Simulation summary

| formula | symmetry | system | theory | remark | magnetic moment [μB per atom] |
|---|---|---|---|---|---|
| rhombohedral BaRhCl6 | R-3m | - | r²SCAN | - | 0.12 |
| tetragonal VPd2Pt | P4/mmm | - | LDA | - | 0.29 |
| tetragonal Ti2Mn2AlGa3 | I4mm | - | r²SCAN | - | 0.81 |
| monoclinic CoRhO4 | P2/m | - | HISS | - | 0.33 |
| rhombohedral Ba2CoSn | R3m | - | HSE | - | 0.31 |
| tetragonal FeGa2S4 | P-42m | on the lattice of FeGa2Se4 | HSE | - | 0.57 |
| FeIr3 | P4/mmm | +3.6% biaxial strain in the (110) plane | r²SCAN | - | 0.00 |
| PdNi2Al | P4/mmm | -0.5% uniaxial strain along [001] | r²SCAN | - | 0.21 |
| monoclinic VGe2I6 | C2/m | - | rVV10 | - | 0.33 |
| orthorhombic Mo3Mn | Cmmm | - | r2SCAN+rVV10 | - | 0.62 |
| orthorhombic NiSbO2 | C222_1 | +2% uniaxial strain along [100] | GGA-PBEsol | - | 0.26 |
| tetragonal ZrV2N3 | P4/mmm | - | GGA-PBEsol | - | 0.02 |
| tetragonal TiNbCoSi2 | I-4m2 | - | r²SCAN | - | 0.49 |
| VAu5 | P2/m | +0.75% biaxial strain in the (001) plane | r²SCAN | - | 0.00 |
| hexagonal SrPdNi4 | P-6m2 | - | MS-PBEl | - | 0.42 |
| hexagonal SnFe3Ge2 | P6/mmm | -0.5% uniaxial strain along [11-20] | rev-vdW-DF2 | - | 0.67 |
| LaNiO2 | P4/mmm | -2.4% biaxial strain in the (001) plane, other dimensions held | GGA-PBEsol | - | 0.02 |
| rhombohedral CaNi4O8 | R-3m | - | LDA | - | 0.14 |
| monoclinic Co2Fe3 | C2/m | +2.4% biaxial strain in the (001) plane, other dimensions held | GGA-PBEsol | - | 2.27 |
| cubic YZrCu2 | Fm-3m | - | TM | doubtful | 0.18 |
| hexagonal TiAg3 | P6_3/mmc | +2% biaxial strain in the (0001) plane | PBEsol+SOC | - | 0.23 |
| Hf2VW | Fm-3m | - | r²SCAN | doubtful | 0.64 |
| orthorhombic CuCrO2 | Cmcm | at 6 GPa | LDA | - | 0.00 |
| monoclinic Ca2ZnNiRu | Cm | - | r2SCAN+rVV10 | - | 0.19 |